tetragonal CdZn2SSe2 in I-4m2 was studied in r2SCAN, where its mh* (harmonic average over directions) equals 0.308 m0.
Within r2SCAN, HfTiS4 in C2/c is found to have a mh* (harmonic average over directions) of 0.657 m0.
Within LDA, orthorhombic InGaS2 in Ima2 is found to have a mh* (harmonic average over directions) of 0.414 m0.
Within MS1, ScAlTa2O8 in Imm2 is found to have a mh* (harmonic average over directions) of 2.037 m0.
Within PBEsol, MgGe2S2Se in Immm is found to have a mh* (harmonic average over directions) of 0.136 m0.
Within r2SCAN, orthorhombic Mg5S3Te2 in Imm2 is found to have a mh* (harmonic average over directions) of 0.603 m0 and an ω_max(Γ) of the simulation cell of 366.1 cm⁻¹.
hexagonal K2CdZnP2 in P-6m2 was studied in PBEsol (remark: doubtful: the gap is so narrow that the bands may be inverted), where its mh* (harmonic average over directions) equals 0.127 m0.
Within rVV10, TlIn3H4Se4 in P1 is found to have a mh* (harmonic average over directions) of 1.699 m0.